First-principles data

| formula | symmetry | case | functional | remark | result |
|---|---|---|---|---|---|
| orthorhombic CrAsSe | Pca21 | neutral Cr antisite on the Se site, 24-atom cell | MS0 | doubtful: the run may have ended in a false, metastable or unconverged electronic or spin state | total spin magnetic moment of the cell 23.99 μ_B; max. atomic spin moment ms 3.423 μ_B |
| alpha-TeO2 | P41212 | Ru-on-Te substitution, 1 in 8 | PBEsol | - | total spin magnetic moment of the cell 2 μ_B |
| hexagonal Ca4Mg3H14 | P-62m | neutral vacancy on the H sublattice (12-fold site), 63-atom cell | LDA | - | total spin magnetic moment of the cell 1 μ_B; max. atomic spin moment ms 0.173 μ_B |
| tetragonal Ba5Bi2O2 | P4/mmm | neutral vacancy on the O sublattice, 36-atom cell | EV93 | doubtful: the moment doesn't fit the electron count, so bands are partly filled on this k-mesh | total spin magnetic moment of the cell 1.704 μ_B; max. atomic spin moment ms 0.041 μ_B |
| KTaN2 | I-42d | neutral Ta vacancy, 32-atom cell | r2SCAN+D3(BJ)-ATM | - | total spin magnetic moment of the cell 5 μ_B; max. atomic spin moment ms 0.775 μ_B |
| trigonal Co2In3 | P-3m1 | Fe-on-Co substitution, 1 in 12 | PBEsol | doubtful | total spin magnetic moment of the cell 6.478 μ_B |
| rhombohedral Ca3ZnMnO6 | R-3c | In-on-Zn substitution, 1 in 4 | vdW-DF | not the ground state | total spin magnetic moment of the cell 11 μ_B; max. atomic spin moment ms 2.467 μ_B |
| monoclinic ZnVF5 | C2/c | neutral vacancy on the F sublattice (site 2 of 3), 28-atom cell | r2SCAN | - | total spin magnetic moment of the cell 9 μ_B; max. atomic spin moment ms 2.167 μ_B |
| paraelectric BaAl2O4 | - | Fe-on-Al substitution, 8.33% Fe | mBEEF | - | total spin magnetic moment of the cell 5 μ_B; max. atomic spin moment ms 4.015 μ_B |
| Ga2S2Te | I41md | Hf substituting for Ga, 1 in 16 | r2SCAN | - | total spin magnetic moment of the cell 1 μ_B; max. atomic spin moment ms 0.354 μ_B |
| tetragonal YbMnSb2 | P4/nmm | neutral vacancy on the Sb sublattice (8-fold site), 32-atom cell | MS1 | doubtful; 4f moments left out | total spin magnetic moment of the cell 0.422 μ_B; max. atomic spin moment ms 3.801 μ_B |
| monoclinic HgZn3S3Te | Cm | Li-on-Hg substitution, 1 in 4 | r2SCAN | doubtful | total spin magnetic moment of the cell 0.333 μ_B; max. atomic spin moment ms 0.101 μ_B |
| TiS3 | P21/m | Co substituting for Ti, 1 in 8 | vdW-DF-C09 | doubtful: the moment doesn't fit the electron count, so bands are partly filled on this k-mesh | total spin magnetic moment of the cell 0.740 μ_B; max. atomic spin moment ms 0.346 μ_B |
| stibnite (Sb2S3) | - | Pd-on-Sb substitution (5-fold site), 1 in 16 | r2SCAN | - | total spin magnetic moment of the cell 1 μ_B; max. atomic spin moment ms 0.342 μ_B |
| double perovskite Sr2GdRuO6 | - | neutral Gd antisite on the Ru site, 40-atom cell | r2SCAN | not the ground state | total spin magnetic moment of the cell 42 μ_B; max. atomic spin moment ms 6.741 μ_B |
| laitakarite (Bi4Se3) | R-3m | C substituting for Se (3-fold site), 1 in 12 | rVV10 | doubtful: the moment doesn't fit the electron count, so bands are partly filled on this k-mesh | total spin magnetic moment of the cell 0.884 μ_B; max. atomic spin moment ms 0.193 μ_B |